1. titania in P3221: GFN1-xTB (tight binding) (remark: doubtful) reciprocal of the direction-averaged inverse hole effective mass 2.618 m0 [lab value: TiO2 (anatase, I41/amd): hole mass = 0.8 m_e]
2. PbGe3Se4 in Pm, under biaxial strain of +1.5% in the (001) plane: DFT (LDA) reciprocal of the direction-averaged inverse hole effective mass 0.505 m0, strain energy E_s 3.032 meV per atom, mean in-plane stress σ_∥ (positive = tensile) 1.358 GPa